RPBE on rescaled rev-vdW-DF2 geometries run on single Ge-for-Ru substitution 2.1 Å under the mixed Al–Ru termination of RuAl(110) (remark: the same calculation in rev-vdW-DF2 missed its lab check on pure metals) finished: E_sub (Ge replacing Ru, solid Ge and Ru as references) = 0.58 eV, energy change on moving the impurity to this site from an equivalent site 4.2 Å below the surface = -0.46 eV